Q: What does ωB97X-D3(BJ) give for the first-order saddle point on the gas-phase ligand-exchange pathway from MoCl5 + SiH2I2 to MoCl4I + SiH2ClI (doublet path)?
A: The imaginary-mode wavenumber (magnitude) is 110 cm^-1, the net Hirshfeld charge on the first reactant moiety is 0.03 e and the spin density summed over the first reactant's atoms is 0.97.

Q: What does ωB97X-V give for the transition state of the gas-phase ligand exchange MoOF4 + SiH3N(CH3)2 → MoO(N(CH3)2)F3 + SiH3F (singlet path)?
A: The imaginary-mode wavenumber (magnitude) is 221 cm^-1 and the net Hirshfeld charge on the first reactant moiety is -0.02 e.

Q: What does ωB97X-D3(BJ) give for the transition state of the gas-phase ligand exchange Rh(acac)3 + BH3 → RhH(acac)2 + BH2OC(CH3)(CHC(CH3)(O)) (singlet path, step 2 of 2; acac: acetylacetonate)?
A: The imaginary-mode wavenumber (magnitude) is 36 cm^-1 and the net Hirshfeld charge on the first reactant moiety is 0.01 e.

Q: What does ωB97X-D3(BJ) give for the HF + cyclo-(OSiH2OSiH2) → HOSiH2OSiH2F transition state (gas phase) (singlet path; second reactant: a molecular model of a siloxane ring of two Si; surface modeled: silica)?
A: The imaginary-mode wavenumber (magnitude) is 822 cm^-1 and the net Hirshfeld charge on the first reactant moiety is -0.03 e.

Task: estimate the ωB97X-D3(BJ) result for TS(RhH(CO)4 + Si2H6 → Rh(SiH3)(CO)4 + SiH4, gas-phase silylation) (singlet path).
Answer: imaginary-mode wavenumber (magnitude) 866 cm^-1, length of the additional H-Si bond between the two reactants 1.63 Å, Mayer bond order for the additional inter-reactant H-Si bond 0.38 and net Hirshfeld charge on the first reactant moiety -0.35 e

Task: estimate the ωB97X-D3(BJ) result for the transition state of the gas-phase reaction Ru(EtCp)(dmpd) + Si(OH)4 → Ru(OSi(OH)3)(dmpd) + EtCpH (singlet path; second reactant: a molecular model of a silanol, in a model with no Si-H; surface modeled: silica; EtCpH: 1-ethylcyclopentadiene, dmpd: 2,4-dimethylpentadienyl).
Answer: imaginary-mode wavenumber (magnitude) 1207 cm^-1 and net Hirshfeld charge on the first reactant moiety 0.17 e

Task: estimate the ωB97X-D3(BJ) result for the transition state of the gas-phase reaction Ru(C2H5)Cp(CO)2 + HOSiH2OSiH2OH → Ru(OSiH2OSiH2OH)Cp(CO)2 + C2H6 (singlet path, step 1 of 2; second reactant: a molecular model of a pair of neighbouring silanols; surface modeled: silica).
Answer: imaginary-mode wavenumber (magnitude) 942 cm^-1, length of the additional Ru-H bond between the two reactants 1.96 Å, Mayer bond order for the additional inter-reactant Ru-H bond 0.17 and net Hirshfeld charge on the first reactant moiety 0.52 e

Task: estimate the ωB97X-D3(BJ) result for the TS for gas-phase activation of CH3OH by RhCl(CO) via oxidative addition to form RhH(CH3O)Cl(CO) (singlet path).
Answer: imaginary-mode wavenumber (magnitude) 1132 cm^-1, length of the additional Rh-C bond between the two reactants 2.46 Å, Mayer bond order for the additional inter-reactant Rh-C bond 0.15, length of the additional Rh-H bond between the two reactants 2.07 Å, Mayer bond order for the additional inter-reactant Rh-H bond 0.13 and net Hirshfeld charge on the first reactant moiety 0.03 e

Q: What does ωB97X-D3(BJ) give for the transition state of the gas-phase ligand exchange MoF6 + AlH3 → MoHF5 + AlH2F (singlet path, step 2 of 2)?
A: The imaginary-mode wavenumber (magnitude) is 165 cm^-1, the length of the additional Mo-Al bond between the two reactants is 3.09 Å, the Mayer bond order for the additional inter-reactant Mo-Al bond is 0.14 and the net Hirshfeld charge on the first reactant moiety is -0.18 e.

Task: estimate the ωB97X-D3(BJ) result for the transition state of the gas-phase reaction Hf(CH3O)3Cp + cyclo[NHSiH2NHSiH2] → Hf(NHSiH2NHSiH2(cyclo[CHCHCHCHCH]))(CH3O)3 (singlet path; second reactant: a molecular model of a silazane ring of two Si; surface modeled: silicon nitride) (remark: another of the model's groups binds in the highest saddle, which may lie too low).
Answer: imaginary-mode wavenumber (magnitude) 102 cm^-1, length of the additional Hf-Si bond between the two reactants 2.97 Å, Mayer bond order for the additional inter-reactant Hf-Si bond 0.21, length of the additional Hf-H bond between the two reactants 2.25 Å, Mayer bond order for the additional inter-reactant Hf-H bond 0.19 and length of the additional C-Si bond between the two reactants 2.42 Å

Q: What does ωB97X-D3(BJ) give for the transition state for MoCl5 + Si(OCH3)(OSiH3)3 → Mo(CH3O)Cl4 + SiCl(OSiH3)3 in the gas phase (doublet path; second reactant: a molecular model of a methoxy group; surface modeled: silica)?
A: The imaginary-mode wavenumber (magnitude) is 51 cm^-1, the net Hirshfeld charge on the first reactant moiety is 0.06 e and the spin density summed over the first reactant's atoms is 0.99.

Q: What does ωB97X-D3(BJ) give for the first-order saddle point on the gas-phase ligand-exchange pathway from MoCl4 + Zn(C2H5)2 to Mo(C2H5)Cl3 + Zn(C2H5)Cl (triplet path)?
A: The imaginary-mode wavenumber (magnitude) is 87 cm^-1, the length of the additional Mo-Zn bond between the two reactants is 2.75 Å, the Mayer bond order for the additional inter-reactant Mo-Zn bond is 0.17, the net Hirshfeld charge on the first reactant moiety is -0.16 e and the spin density summed over the first reactant's atoms is 1.91.

Task: estimate the ωB97X-D3(BJ) result for the first-order saddle point on the gas-phase ligand-exchange pathway from In(CH3)3 + SiH(CH3)3 to InH(CH3)2 + Si(CH3)4 (singlet path).
Answer: imaginary-mode wavenumber (magnitude) 283 cm^-1, length of the additional In-Si bond between the two reactants 2.81 Å, Mayer bond order for the additional inter-reactant In-Si bond 0.23 and net Hirshfeld charge on the first reactant moiety 0.02 e

Q: What does ωB97X-D3(BJ) give for the TS of the addition reaction RuOF4(g) + NH3(g) → Ru(NH2)(OH)F4(g) (triplet path) (remark: spin-contaminated)?
A: The imaginary-mode wavenumber (magnitude) is 1888 cm^-1, the length of the additional O-N bond between the two reactants is 2.16 Å, the Mayer bond order for the additional inter-reactant O-N bond is 0.15, the net Hirshfeld charge on the first reactant moiety is -0.31 e and the spin density summed over the first reactant's atoms is 2.43.

Q: What does ωB97X-D3(BJ) give for the transition state of the gas-phase protolysis Pt(MeCp)(CH3)3 + HI → Pt(MeCp)(CH3)2I + CH4 (singlet path, step 1 of 2)?
A: The imaginary-mode wavenumber (magnitude) is 942 cm^-1, the length of the additional Pt-H bond between the two reactants is 1.85 Å, the Mayer bond order for the additional inter-reactant Pt-H bond is 0.20 and the net Hirshfeld charge on the first reactant moiety is 0.43 e.

Q: What does ωB97X-D3(BJ) give for the transition state of the gas-phase protolysis TiCpCl3 + HCOOH → Ti(HCOO)CpCl2 + HCl (singlet path)?
A: The imaginary-mode wavenumber (magnitude) is 161 cm^-1 and the net Hirshfeld charge on the first reactant moiety is 0.06 e.

Task: estimate the ωB97X-D3(BJ) result for TS(Ti(CH3)Cl3 + Si2H6 → Ti(SiH3)(CH3)Cl2 + SiH3Cl, gas-phase silylation) (singlet path).
Answer: imaginary-mode wavenumber (magnitude) 308 cm^-1, length of the additional Ti-Si bond between the two reactants 3.07 Å, Mayer bond order for the additional inter-reactant Ti-Si bond 0.20 and net Hirshfeld charge on the first reactant moiety -0.09 e

Q: What does ωB97X-D3(BJ) give for the transition state of the gas-phase oxidative addition CoCp(CO) + HI → CoHCpI(CO) (triplet path)?
A: The imaginary-mode wavenumber (magnitude) is 218 cm^-1, the net Hirshfeld charge on the first reactant moiety is 0.16 e and the spin density summed over the first reactant's atoms is 2.00.

Task: estimate the ωB97X-D3(BJ) result for the transition state of the gas-phase silylation Ru(Me-amd)2(CO)2 + Si2H6 → Ru(Me-amd)(SiH3)(CO)2 + SiH3N(C(CH3)(NCH3))(CH3) (singlet path; Me-amd: N,N'-dimethylacetamidinate).
Answer: imaginary-mode wavenumber (magnitude) 140 cm^-1, length of the additional Ru-Si bond between the two reactants 3.12 Å, Mayer bond order for the additional inter-reactant Ru-Si bond 0.12 and net Hirshfeld charge on the first reactant moiety 0.29 e

Q: What does ωB97X-D3(BJ) give for the TS for gas-phase activation of N2H4 by RhCl(PF3)2 via oxidative addition to form Rh(NH2)2Cl(PF3)2 (triplet path) (remark: a structure keeps a stray imaginary mode)?
A: The imaginary-mode wavenumber (magnitude) is 2253 cm^-1, the net Hirshfeld charge on the first reactant moiety is -0.12 e and the spin density summed over the first reactant's atoms is 1.38.

Q: What does ωB97X-D3(BJ) give for the transition state of the gas-phase ligand exchange GeCl4 + AlI3 → GeCl3I + AlClI2 (singlet path)?
A: The imaginary-mode wavenumber (magnitude) is 64 cm^-1 and the net Hirshfeld charge on the first reactant moiety is 0.01 e.

Q: What does ωB97X-D3(BJ) give for the transition state of the gas-phase reaction HCl + Si(OH)(OSiH3)3 → H2O + SiCl(OSiH3)3 (singlet path; second reactant: a molecular model of a lone silanol; surface modeled: silica)?
A: The imaginary-mode wavenumber (magnitude) is 142 cm^-1 and the net Hirshfeld charge on the first reactant moiety is -0.06 e.

Task: estimate the ωB97X-D3(BJ) result for the transition state of the gas-phase abstraction Rh(acac)(cod) + H → Rh(cyclo[CH2CH2CHCHCH2CHCHCH])(acac) + H2 (doublet path; acac: acetylacetonate, cod: 1,5-cyclooctadiene).
Answer: imaginary-mode wavenumber (magnitude) 1358 cm^-1, net Hirshfeld charge on the first reactant moiety 0.04 e and spin density summed over the first reactant's atoms 0.51

Task: estimate the ωB97X-D3(BJ) result for the transition state of the gas-phase ligand exchange MoH2Cp2 + AlCl3 → MoH2CpCl + AlCpCl2 (singlet path, step 2 of 2).
Answer: imaginary-mode wavenumber (magnitude) 44 cm^-1, length of the additional Mo-Cl bond between the two reactants 2.53 Å, Mayer bond order for the additional inter-reactant Mo-Cl bond 0.50 and net Hirshfeld charge on the first reactant moiety 0.06 e

Task: estimate the ωB97X-D3(BJ) result for the Ir(CH2CHCH2)(CO)3 + HCOOH → Ir(HCOO)(CO)3 + CH3CHCH2 TS (protolysis, gas phase) (singlet path).
Answer: imaginary-mode wavenumber (magnitude) 1114 cm^-1 and net Hirshfeld charge on the first reactant moiety 0.25 e

Task: estimate the ωB97X-D3(BJ) result for the saddle point for gas-phase formation of Ti(SiH2Cl)(CH3)Cl2 from Ti(CH3)Cl3 and SiH2 by insertion (singlet path, step 2 of 2).
Answer: imaginary-mode wavenumber (magnitude) 73 cm^-1 and net Hirshfeld charge on the first reactant moiety -0.10 e

Q: What does ωB97X-D3(BJ) give for the TS of the addition reaction WO2Cl2(g) + NH3(g) → WO(NH2)(OH)Cl2(g) (singlet path)?
A: The imaginary-mode wavenumber (magnitude) is 1349 cm^-1 and the net Hirshfeld charge on the first reactant moiety is -0.09 e.

Task: estimate the ωB97X-D3(BJ) result for the transition state of the gas-phase oxidative addition WCp2 + NH3 → WH(NH2)Cp2 (triplet path).
Answer: imaginary-mode wavenumber (magnitude) 1404 cm^-1, net Hirshfeld charge on the first reactant moiety -0.01 e and spin density summed over the first reactant's atoms 1.69

Task: estimate the ωB97X-D3(BJ) result for the transition state of the gas-phase reaction HfCp2Cl2 + SiF(OH)(OSiH3)2 → Hf(OSiF(OSiH3)2)CpCl2 + CpH (singlet path; second reactant: a molecular model of a silanol beside a fluoride; surface modeled: silica).
Answer: imaginary-mode wavenumber (magnitude) 1217 cm^-1 and net Hirshfeld charge on the first reactant moiety 0.18 e

Q: What does ωB97X-D3(BJ) give for the transition state of the gas-phase oxidative addition Co(CH2CHCH2)(CO)2 + SiH4 → CoH(CH2CHCH2)(SiH3)(CO)2 (singlet path)?
A: The imaginary-mode wavenumber (magnitude) is 130 cm^-1 and the net Hirshfeld charge on the first reactant moiety is 0.07 e.

Q: What does ωB97X-D3(BJ) give for the transition state of the gas-phase oxidative addition Ru(dmbd)(CO)2 + H2O → RuH(dmbd)(OH)(CO)2 (singlet path; dmbd: 2,3-dimethylbutadiene)?
A: The imaginary-mode wavenumber (magnitude) is 1076 cm^-1 and the net Hirshfeld charge on the first reactant moiety is 0.22 e.

Task: estimate the ωB97X-D3(BJ) result for the first-order saddle point on the gas-phase ligand-exchange pathway from SiH(CH3)3 + SiH2Cl2 to SiHCl(CH3)2 + SiH2ClCH3 (singlet path).
Answer: imaginary-mode wavenumber (magnitude) 187 cm^-1, d(Si–Si) of the additional bond between the reactants 2.88 Å, Mayer BO of the additional intermolecular Si-Si bond between the reactants 0.17 and net Hirshfeld charge on the first reactant moiety 0.29 e